DFT results

## freestanding HfO2 membrane with (110) faces and 4 cation layers, derived from the tetragonal P42/nmc polymorph, indexed on a 3.6 × 3.6 × 5.2 Å cell, bare, held to its symmetry
r2SCAN+rVV10 results
remark: not checked against measurements; keeps its phase only while its symmetry is held
layer-resolved ECoN averaged over both slab faces, cation layer 1 from the surface: 5.0
layer-resolved ECoN averaged over both slab faces, cation layer 2 from the surface: 6.2